First-principles data

With PET-OMat-S (machine-learned potential), we obtain for Mg5MnS6 (space group C2/m, No. 12) a volume per atom of 17.8 Å3/atom. With GGA-PBEsol, we obtain for CdScPS (space group R3m, No. 160) a single-crystal elastic constant C13 of 51.94 GPa, a single-crystal elastic constant C33 of 94.51 GPa, a single-crystal elastic constant C44 of 8.92 GPa, a Hill-averaged Poisson ratio of 0.412, a longitudinal wave velocity of the polycrystalline aggregate of 4.633 km s⁻¹ and a polycrystalline shear wave velocity of 1.791 km s⁻¹. With HSE, we obtain for K2BaSnI6 (space group R3) (at 4 GPa) a relative change in volume ΔV/V_0 of -21.23 %. Calculations on Sb3Te4 (space group R-3m, No. 166) (at 1.5 GPa) with mBEEF yield an average DOS within approximately ±0.2 eV of the Fermi level of 0.484 states/eV per atom.